DFT results

DD-PBE0 on HSE06 geometries predicts that silver on the hafnium site in monoclinic HfO₂ (charge 0, spin 1/2, about C1 symmetry, nucleus: Hf with 7 O at 2.07 to 2.16 Å, 2.07 Å from the atom with the most spin) (remark: the isotropic part lacks core polarization) has a ¹⁷⁷Hf isotropic hyperfine parameter a_iso of -23.2 MHz and a dipolar ¹⁷⁷Hf hyperfine coupling constant T (A∥ = a_iso + 2T) of 0.64 MHz.